[r²SCAN, harmonic] Ba2SrAu2Al2O5 (I212121), element: Au: lowest optical phonon at Γ (negative if imaginary) by r2SCAN = 32 cm⁻¹, highest phonon at Γ without the LO shift by r2SCAN = 833 cm⁻¹, lowest phonon among the waves that double the cell (negative if imaginary) by r2SCAN = 14 cm⁻¹, most imaginary phonon (negative, or 0 if there is none) by r2SCAN = 0 cm⁻¹, top of the phonon spectrum by r2SCAN = 844 cm⁻¹, mean phonon frequency by r2SCAN = 286 cm⁻¹
[DD-r²SCANH with spin-orbit coupling] Sb4TeS5 (Pmn21): computed band gap = 1.6 eV
[isotropic Eliashberg theory in r²SCAN] TiMo2C2 (R-3m), spin-orbit: if heavy: superconducting temperature by isotropic Eliashberg theory = 12.8 K
[r²SCAN+rVV10] BeTe (F-43m), (110) surface: surface energy = 0.6 J/m²
[r²SCAN+rVV10] Ga₃OBr₅ (P1̄), (100) surface: surface energy = 0.2 J/m²
[DFT (r2SCAN)] PtI₂ (platinous iodide) (R3̄): net magnetic moment = 0.0 μB per atom
[r²SCAN+U] TlCuO (I-4m2): net magnetic moment = 0.0 μB per atom
[DFT (r2SCAN)] Nb2Ge (Fddd): shear modulus = 97 GPa, Young's modulus = 248 GPa